First-principles data

compound & system & functional & remark & result \\
\hline
SiGe (F-43m) with Be on 6.25% of the Si sites (1.5×10²¹ cm⁻³) & ordered alloy, periodic array of neutral dopants, at the undoped r2SCAN lattice, no spin-orbit coupling & DFT-r2SCAN & not checked against measurements & ΔE$_{VBM}$ (doped minus undoped, host cores aligned) 0.289 eV; Bloch spectral weight of the VB edge 94 %; projection of the VBM state onto Be 4.2 %; change in CBM energy due to doping, with the host atom cores as reference 0.177 eV; unfolded spectral weight of the conduction band minimum 98 %; Be character at the bottom of the conduction band 1.1 % \\
heavily doped Ge (Fd-3m) with Se substituting for 1.56% of the host atoms (6.8×10²⁰ cm⁻³) & periodic array of neutral dopants, at the undoped r2SCAN lattice, no spin-orbit coupling, conduction band edge taken at L & DFT-r2SCAN & not checked against measurements; its carriers are neither clearly free nor bound & ΔE$_{VBM}$ (doped minus undoped, host cores aligned) -0.108 eV; Bloch spectral weight of the VB edge 95 %; projection of the VBM state onto Se 2.0 %; change in CBM energy due to doping, with the host atom cores as reference -0.119 eV; unfolded spectral weight of the conduction band minimum 93 %; Se character at the bottom of the conduction band 1.7 % \\
2H-MoSe2 (P63/mmc) with Te on 6.25% of the Se sites (2.0×10²¹ cm⁻³) & bulk layered crystal, periodic array of neutral dopants, at the undoped r2SCAN+rVV10 lattice, no spin-orbit coupling & TASK on r²SCAN+rVV10 geometries & not checked against measurements & ΔE$_{VBM}$ (doped minus undoped, host cores aligned) 0.027 eV; Bloch spectral weight of the VB edge 98 %; projection of the VBM state onto Te 1.2 %; change in CBM energy due to doping, with the host atom cores as reference -0.034 eV; unfolded spectral weight of the conduction band minimum 97 %; Te character at the bottom of the conduction band 4.1 % \\
cubic SrTiO$_{3}$ (Pm-3m) with F at 1.23% of the O positions and a dopant density of 6.2 × 10²⁰ /cm³ & periodic array of neutral dopants, at the undoped r2SCAN lattice, no spin-orbit coupling & LAK on r²SCAN geometries & not checked against measurements; forms that distort the whole host were lower & ΔE$_{VBM}$ (doped minus undoped, host cores aligned) -0.037 eV; Bloch spectral weight of the VB edge 98 %; projection of the VBM state onto F 0.1 %; change in CBM energy due to doping, with the host atom cores as reference 0.042 eV; unfolded spectral weight of the conduction band minimum 99 %; F character at the bottom of the conduction band 0.0 % \\
P-4m2 GaAlAs$_{2}$ with 3.4×10²⁰ Be atoms/cm³ occupying 3.12% of the Ga positions & ordered alloy, periodic array of neutral dopants, at the undoped r2SCAN lattice, no spin-orbit coupling & DFT-r2SCAN & not checked against measurements & ΔE$_{VBM}$ (doped minus undoped, host cores aligned) 0.033 eV; Bloch spectral weight of the VB edge 99 %; projection of the VBM state onto Be 0.4 %; change in CBM energy due to doping, with the host atom cores as reference 0.039 eV; unfolded spectral weight of the conduction band minimum 98 %; Be character at the bottom of the conduction band 0.2 % \\
In-doped Zn$_{2}$SnO$_{4}$ (P$_{4122}$), 12.5% In_Zn, 3.1×10²¹ cm⁻³ & periodic array of neutral dopants, site beside 4 O, at the undoped r2SCAN lattice, site symmetry 2, no spin-orbit coupling & HSE06 on r²SCAN geometries & not checked against measurements; another form is close in energy, and other methods may prefer it & ΔE$_{VBM}$ (doped minus undoped, host cores aligned) -0.105 eV; Bloch spectral weight of the VB edge 98 %; projection of the VBM state onto In 0.5 %; change in CBM energy due to doping, with the host atom cores as reference -0.646 eV; unfolded spectral weight of the conduction band minimum 97 %; In character at the bottom of the conduction band 13 % \\
β-Ga2O3 (C2/m) with Se on 1.11% of the O sites (6.3×10²⁰ cm⁻³) & periodic array of neutral dopants, site beside 3 Ga (1 of them tetrahedral), at the undoped r2SCAN lattice, no spin-orbit coupling & TASK on r²SCAN geometries & not checked against measurements & ΔE$_{VBM}$ (doped minus undoped, host cores aligned) -0.050 eV; Bloch spectral weight of the VB edge 84 %; projection of the VBM state onto Se 0.7 %; change in CBM energy due to doping, with the host atom cores as reference 0.053 eV; unfolded spectral weight of the conduction band minimum 98 %; Se character at the bottom of the conduction band 0.7 % \\
Cl-doped Zn$_{2}$SnO$_{4}$ (P$_{4122}$), 6.25% Cl_O, 3.1×10²¹ cm⁻³ & periodic array of neutral dopants, site beside 3 Zn and 1 Sn, at the undoped r2SCAN lattice, no spin-orbit coupling & LAK on r²SCAN geometries & not checked against measurements & ΔE$_{VBM}$ (doped minus undoped, host cores aligned) -0.092 eV; Bloch spectral weight of the VB edge 84 %; projection of the VBM state onto Cl 1.1 %; change in CBM energy due to doping, with the host atom cores as reference -0.019 eV; unfolded spectral weight of the conduction band minimum 95 %; Cl character at the bottom of the conduction band 2.5 % \\
2H-MoTe$_{2}$:Br (P63/mmc, [Br] = 4.1×10²⁰ cm⁻³, 1.56% of Te sites) & bulk layered crystal, periodic array of neutral dopants, at the undoped r2SCAN+rVV10 lattice, site symmetry 3m, no spin-orbit coupling & TASK on r²SCAN+rVV10 geometries & not checked against measurements; another form is close in energy, and other methods may prefer it & ΔE$_{VBM}$ (doped minus undoped, host cores aligned) -0.013 eV; Bloch spectral weight of the VB edge 99 %; projection of the VBM state onto Br 0.1 %; valence band edge spin splitting (minority minus majority) 0.027 eV \\
CdTe (F-43m) at a substitutional Li doping level of 2.3×10²⁰ cm⁻³ (Cd-site dopant fraction x = 1.56%) & periodic array of neutral dopants, at the undoped r2SCAN+rVV10 lattice, no spin-orbit coupling & LAK on r²SCAN geometries & not checked against measurements & ΔE$_{VBM}$ (doped minus undoped, host cores aligned) 0.019 eV; Bloch spectral weight of the VB edge 98 %; projection of the VBM state onto Li 0.1 %; change in CBM energy due to doping, with the host atom cores as reference 0.041 eV; unfolded spectral weight of the conduction band minimum 99 %; Li character at the bottom of the conduction band 0.1 % \\
2H-WS$_{2}$:Mo (P63/mmc, [Mo] = 7.7×10²⁰ cm⁻³, 4.17% of W sites) & bulk layered crystal, periodic array of neutral dopants, at the undoped r2SCAN+rVV10 lattice, no spin-orbit coupling & HSE06 on r²SCAN+rVV10 geometries & not checked against measurements & ΔE$_{VBM}$ (doped minus undoped, host cores aligned) -0.008 eV; Bloch spectral weight of the VB edge 100 %; projection of the VBM state onto Mo 3.9 %; change in CBM energy due to doping, with the host atom cores as reference -0.012 eV; unfolded spectral weight of the conduction band minimum 97 %; Mo character at the bottom of the conduction band 9.7 % \\
AlAs (F-43m) at a substitutional C doping level of 6.8×10²⁰ cm⁻³ (As-site dopant fraction x = 3.12%) & periodic array of neutral dopants, at the undoped r2SCAN lattice, no spin-orbit coupling & TASK on r²SCAN geometries & not checked against measurements & ΔE$_{VBM}$ (doped minus undoped, host cores aligned) 0.074 eV; Bloch spectral weight of the VB edge 98 %; projection of the VBM state onto C 1.5 %; change in CBM energy due to doping, with the host atom cores as reference 0.038 eV; unfolded spectral weight of the conduction band minimum 98 %; C character at the bottom of the conduction band 1.1 % \\